## H-covered AlN(000-1), reaction InCH3(g) → InCH3* (adsorption of a growth species), H on three top atoms in four, 1.00 nm² cell
HSE06-D3(BJ)//r²SCAN+rVV10 results
remark: its k-points omit Γ, so the gap may be too wide
calculated gap of the thin slab with its surface states (before adsorption): 4.11 eV
highest occupied level of the slab (before adsorption, relative to vacuum): -4.78 eV
lowest unoccupied level of the slab (before adsorption, relative to vacuum): -0.67 eV
calculated gap of the thin slab with its surface states (with the molecule adsorbed): 2.60 eV
highest occupied level of the slab (with the molecule adsorbed, relative to vacuum): -4.61 eV
lowest unoccupied level of the slab (with the molecule adsorbed, relative to vacuum): -2.01 eV

## cubic Au (Fm-3m, no. 225), unsupported (111) film with a thickness of 4.05 nm, made, 17-layer slab at 300 K, current in the [10-1] direction, from site projections within atomic spheres
DFT (r2SCAN) results
G<sub>surf</sub>/G<sub>total</sub> (ballistic, surface states having over 75% of their weight within 5 Å of the surface): 0.0 %